First-principles data

At the r2SCAN level, an O atom (bonded to 2 Ga and 2 Zn; 3.14 Å from the defect) at an O vacancy (charge 0; the missing O was bonded to 1 In and 3 Ga; nearest metals Ga at 1.8 Å, Ga at 2.3 Å, Ga at 2.3 Å, In at 2.4 Å and Ga at 3.6 Å) in a-InGaZnO4 (remark: not checked against measurements; a learned potential made the glass; it may ionize in a larger cell; with the core hole its sign may differ) shows an initial-state O 1s binding-energy shift (relative to its element's mean in the defect-free film) of 0.28 eV and an initial-state O 1s binding-energy shift (relative to the same atom without the defect) of 0.03 eV.